DFT results

With PW91, we obtain for Pb substituting for Sb (site 3 of 4) in a sheet of Sb4S3SeTe2 (1 in 16) (remark: doubtful) a work function of 5.15 eV.
With LDA, we obtain for a 2D form of ZrPI (P3m1) (4 layers) (remark: doubtful) a work function of 6.45 eV.
Calculations on the WIrO4(010) surface (Cmmm) (10.1 Å film) with WC yield a theoretical band gap of 0.00 eV.
With HSE06@PBE, we obtain for the tetragonal GeS2(110) surface (I-42d) (7.9 Å film) a valence band maximum below the vacuum level of 7.38 eV.
Calculations on the CuBiOTe(100) surface (P4/nmm) (8.0 Å film) with PBE+rVV10L (remark: doubtful: the gap is so narrow that the bands may be crossed or inverted) yield a theoretical lowest direct bandgap of 0.261 eV.
Calculations on a germanium dopant on an antimony site in Al4PAs2Sb (R3m) (1 in 4) with PBE+D3(BJ) (remark: doubtful: the moment doesn't fit the electron count, so bands are partly filled on this k-mesh) yield a net spin magnetization integrated over the cell of 0.555 μB and a max. atomic spin moment m_s of 0.043 μB.
With PBEsol, we obtain for the TiP-type HfP(11-20) surface (P63/mmc) (9.1 Å film) a theoretical band gap of 0.00 eV.
Calculations on a manganese dopant on an aluminum site (site 1 of 3) in Ga5Al3N8 (P3m1) (16.7% Mn) with PBEsol yield an a-axis length of 3.156 angstrom, a length of lattice vector c of 20.55 angstrom, an average of the 4 shortest interatomic distances from the doping site of 1.954 angstrom and an atomic volume change ΔΩ/Ω_0 of 0.488 %.